Calculated properties

Compound & Space group & Case & Theory & Result \\
\hline
Ca6Pt2Au & Immm & 197Au Mössbauer spectrum & DFT-r2SCAN & quadrupole splitting ΔE$_Q$ of Au 0.27 mm/s; principal EFG component V$_{zz}$ at the Au site 2.56 ×10²¹ V/m²; η$_Q$(Au) 0.13 \\
SrLaAu$_2$Ge$_2$ & Imm2 & 197Au Mössbauer spectrum & DFT-r2SCAN & quadrupole splitting ΔE$_Q$ of Au 4.44 mm/s; principal EFG component V$_{zz}$ at the Au site 41.9 ×10²¹ V/m²; η$_Q$(Au) 0.02 \\
SrMg$_2$Au$_2$Ge$_2$ & R-3m & 197Au Mössbauer spectrum & DFT-r2SCAN & quadrupole splitting ΔE$_Q$ of Au 2.26 mm/s; principal EFG component V$_{zz}$ at the Au site 21.3 ×10²¹ V/m²; η$_Q$(Au) 0.00 \\
Ni$_2$RhIr$_2$ & P-3m1 & 193Ir Mössbauer spectrum & DFT-r2SCAN & quadrupole splitting ΔE$_Q$ of Ir 0.85 mm/s; principal EFG component V$_{zz}$ at the Ir site 5.52 ×10²¹ V/m²; η$_Q$(Ir) 0.00 \\
UAuSn & P6$_3$/mmc & 197Au Mössbauer spectrum & DFT-r2SCAN & quadrupole splitting ΔE$_Q$ of Au 2.16 mm/s; principal EFG component V$_{zz}$ at the Au site 20.3 ×10²¹ V/m²; η$_Q$(Au) 0.06 \\
KAuC$_2$ & P4/mmm & 197Au Mössbauer spectrum & DFT-r2SCAN & quadrupole splitting ΔE$_Q$ of Au -10.60 mm/s; principal EFG component V$_{zz}$ at the Au site -99.9 ×10²¹ V/m²; η$_Q$(Au) 0.00 \\
Mg$_6$Ir & Cmcm & 193Ir Mössbauer spectrum & DFT-r2SCAN & quadrupole splitting ΔE$_Q$ of Ir 0.99 mm/s; principal EFG component V$_{zz}$ at the Ir site 6.01 ×10²¹ V/m²; η$_Q$(Ir) 0.63 \\
SrScAu2 & P4/mmm & 197Au Mössbauer spectrum & DFT-r2SCAN & quadrupole splitting ΔE$_Q$ of Au -0.82 mm/s; principal EFG component V$_{zz}$ at the Au site -7.70 ×10²¹ V/m²; η$_Q$(Au) 0.00 \\
Ba$_3$NiAu & C2/m & 197Au Mössbauer spectrum & r2SCAN+rVV10 & quadrupole splitting ΔE$_Q$ of Au 0.86 mm/s; principal EFG component V$_{zz}$ at the Au site 8.05 ×10²¹ V/m²; η$_Q$(Au) 0.24 \\
ZrNiIr$_2$ & P4/mmm & 193Ir Mössbauer spectrum & DFT-r2SCAN & quadrupole splitting ΔE$_Q$ of Ir 2.04 mm/s; principal EFG component V$_{zz}$ at the Ir site 13.0 ×10²¹ V/m²; η$_Q$(Ir) 0.30 \\
Pd8Au2Al & C2/m & 197Au Mössbauer spectrum & DFT-r2SCAN & quadrupole splitting ΔE$_Q$ of Au -0.16 mm/s; principal EFG component V$_{zz}$ at the Au site -1.35 ×10²¹ V/m²; η$_Q$(Au) 0.91 \\
CaIr$_6$Al$_{12}$ & R-3m & 193Ir Mössbauer spectrum & DFT-r2SCAN & quadrupole splitting ΔE$_Q$ of Ir 1.51 mm/s; principal EFG component V$_{zz}$ at the Ir site 8.49 ×10²¹ V/m²; η$_Q$(Ir) 0.99 \\
K2TlIrBr6 & R-3 & 193Ir Mössbauer spectrum & r2SCAN+rVV10 & quadrupole splitting ΔE$_Q$ of Ir -0.22 mm/s; principal EFG component V$_{zz}$ at the Ir site -1.42 ×10²¹ V/m²; η$_Q$(Ir) 0.00 \\
Ca3LaAu4 & Im-3m & 197Au Mössbauer spectrum & DFT-r2SCAN & quadrupole splitting ΔE$_Q$ of Au 0.84 mm/s; principal EFG component V$_{zz}$ at the Au site 7.91 ×10²¹ V/m²; η$_Q$(Au) 0.00 \\
Y2AuGe & P21/m & 197Au Mössbauer spectrum & DFT-r2SCAN & quadrupole splitting ΔE$_Q$ of Au -1.75 mm/s; principal EFG component V$_{zz}$ at the Au site -14.8 ×10²¹ V/m²; η$_Q$(Au) 0.85 \\
AgIrF6 & C2/m & 193Ir Mössbauer spectrum & DFT-r2SCAN & quadrupole splitting ΔE$_Q$ of Ir 5.61 mm/s; principal EFG component V$_{zz}$ at the Ir site 35.6 ×10²¹ V/m²; η$_Q$(Ir) 0.35 \\
Ca$_2$AgAu & Pmc2$_1$ & 197Au Mössbauer spectrum & DFT-r2SCAN & quadrupole splitting ΔE$_Q$ of Au 1.47 mm/s; principal EFG component V$_{zz}$ at the Au site 13.1 ×10²¹ V/m²; η$_Q$(Au) 0.57 \\
La$_2$Au$_6$Al$_3$ & R-3c & 197Au Mössbauer spectrum & DFT-r2SCAN & quadrupole splitting ΔE$_Q$ of Au 1.79 mm/s; principal EFG component V$_{zz}$ at the Au site 15.7 ×10²¹ V/m²; η$_Q$(Au) 0.70 \\
Mg$_2$AuAlSe$_4$ & I-42m & 197Au Mössbauer spectrum & r2SCAN+rVV10 & quadrupole splitting ΔE$_Q$ of Au 0.83 mm/s; principal EFG component V$_{zz}$ at the Au site 7.85 ×10²¹ V/m²; η$_Q$(Au) 0.00 \\
La$_4$Cu$_3$Au & Pmm2 & 197Au Mössbauer spectrum & DFT-r2SCAN & quadrupole splitting ΔE$_Q$ of Au 2.57 mm/s; principal EFG component V$_{zz}$ at the Au site 24.1 ×10²¹ V/m²; η$_Q$(Au) 0.16 \\
La$_2$IrPt$_4$Ga$_3$ & P-4m2 & 193Ir Mössbauer spectrum & DFT-r2SCAN & quadrupole splitting ΔE$_Q$ of Ir -0.87 mm/s; principal EFG component V$_{zz}$ at the Ir site -5.63 ×10²¹ V/m²; η$_Q$(Ir) 0.00 \\
K$_2$LiIrH$_6$ & P-3m1 & 193Ir Mössbauer spectrum & DFT-r2SCAN & quadrupole splitting ΔE$_Q$ of Ir 0.12 mm/s; principal EFG component V$_{zz}$ at the Ir site 0.79 ×10²¹ V/m²; η$_Q$(Ir) 0.00 \\
BaCaAu & Pbca & 197Au Mössbauer spectrum & DFT-r2SCAN & quadrupole splitting ΔE$_Q$ of Au 0.92 mm/s; principal EFG component V$_{zz}$ at the Au site 7.78 ×10²¹ V/m²; η$_Q$(Au) 0.84 \\
RhIrPd & P-3m1 & 193Ir Mössbauer spectrum & DFT-r2SCAN & quadrupole splitting ΔE$_Q$ of Ir 0.22 mm/s; principal EFG component V$_{zz}$ at the Ir site 1.45 ×10²¹ V/m²; η$_Q$(Ir) 0.00 \\